DFT results

| Crystal | Symmetry | Case | Method | Remark | Result |
|---|---|---|---|---|---|
| monoclinic Tl2ZnZrS4 | C2/m, #12 | +1% biaxial strain in the (001) plane | PBE | - | me* 0.64 m₀ |
| tetragonal Sr2BiVO6 | P4/mmm, #123 | - | MACE-MPA-0 (machine-learned potential) | not the ground state | lowest zone-center optical phonon frequency (negative if imaginary) -134.0 1/cm |